First-principles data

According to LDA, fcc Ni has a mean density of states in a window of roughly ±0.2 eV centred on E<sub>F</sub> of 1.635 states/eV per atom, an average Fermi velocity of 2.885 10⁵ m/s, a spin polarization around the Fermi energy of -78.95 % and a max. atomic spin moment m<sub>s</sub> of 0.625 μ_B. As measured, it has an ordered moment of 0.6 μB (fcc, for Ni, 0 K, neutron diffraction).

According to PBEsol, CoPtAs [F-43m] (on the lattice of CoNiAs) has a mean density of states in a window of roughly ±0.2 eV centred on E<sub>F</sub> of 0.659 states/eV per atom, an average Fermi velocity of 3.271 10⁵ m/s and a max. atomic spin moment m<sub>s</sub> of 0.000 μ_B.

According to MS-B86bl, Ba2CoPO6 [Fm-3m] has a mean density of states in a window of roughly ±0.2 eV centred on E<sub>F</sub> of 0.506 states/eV per atom, a spin polarization around the Fermi energy of -99.97 % and a max. atomic spin moment m<sub>s</sub> of 2.774 μ_B.

At the PBEsol level, Pt2Zn [P63/mmc] shows a mean density of states in a window of roughly ±0.2 eV centred on E<sub>F</sub> of 0.714 states/eV per atom.